Computed values

Calculations on HCl(a) → Cl(a) + H(a) on the Rh(111) surface predosed with nitrogen to a coverage of 6.0 atoms/nm² (cell cross-section 1.01 nm^2) with rev-vdW-DF2 (remark: this method missed its lab check on clean surfaces' barriers; the layer rearranges into a lower form than its reference; the layer has a lower arrangement that the search missed) yield a reverse activation barrier from the separately adsorbed products of 0.69 eV.

With rev-vdW-DF2, we obtain for SiH_ads → H_ads + Si_ads on Si-precovered Mo(110), with 14.3 × 10^14 Si atoms/cm² already on the surface (cell cross-section 1.12 nm^2) (remark: this method missed its lab check on clean surfaces' barriers; the surface itself rearranges; the layer rearranges into a higher form than its reference, and a lower one may exist) a reverse activation barrier from the separately adsorbed products of 0.59 eV.